First-principles data

Crystal	Space group	Case	Functional	Remark	Result
LaLu2ScO6	P3m1	-	GGA-PBE	doubtful	hole mass (harmonic mean over directions) 1.329 m_e
SnGe$_{2}$SiO$_{8}$	C2/m, monoclinic	(001) plane strained biaxially by -0.5%	r²SCAN	-	hole mass (harmonic mean over directions) 1.387 m_e; energy relative to the unstrained cell 0.758 meV/atom; mean in-plane stress, positive in tension -2.184 GPa
GaAl$_{3}$B$_{2}$As$_{6}$	Cm, monoclinic	(001) plane strained biaxially by -0.5%	GGA-PBE	-	hole mass (harmonic mean over directions) 0.210 m_e; energy relative to the unstrained cell 0.544 meV/atom; mean in-plane stress, positive in tension -0.790 GPa
CaZrO$_{3}$ (calcium zirconium oxide)	Pnma, orthorhombic	using the CrZrO$_{3}$ cell parameters	r²SCAN	-	hole mass (harmonic mean over directions) 2.065 m_e
Y$_{2}$GaN$_{3}$	P3m1, trigonal	using the In$_{2}$GaN$_{3}$ cell parameters	GGA-PBEsol	-	hole mass (harmonic mean over directions) 2.252 m_e
CeOS	F-43m, cubic	-	r2SCAN+D3(BJ)	-	hole mass (harmonic mean over directions) 1.217 m_e
SbNbF$_{8}$	Cmmm, orthorhombic	-	PBE+D3(BJ)	-	hole mass (harmonic mean over directions) 1.709 m_e
AlB$_{3}$N$_{4}$	P-4m2, tetragonal	(110) plane strained biaxially by +3%	LDA	-	hole mass (harmonic mean over directions) 0.754 m_e; energy relative to the unstrained cell 23.76 meV/atom; mean in-plane stress, positive in tension 18.29 GPa
InAl$_{2}$Sb$_{3}$	P3m1, trigonal	-	LDA	-	hole mass (harmonic mean over directions) 0.094 m_e
Ag$_{3}$Cl$_{2}$Br	Immm, orthorhombic	-	revPBE	doubtful	hole mass (harmonic mean over directions) 0.796 m_e
Sn$_{7}$ZnO$_{8}$	Cm, monoclinic	-	rev-vdW-DF2	-	hole mass (harmonic mean over directions) 2.419 m_e
AgAu$_{3}$S$_{2}$	C2/m, monoclinic	-	GGA-PBE	doubtful: the gap is so narrow that the bands may be inverted	hole mass (harmonic mean over directions) 1.690 m_e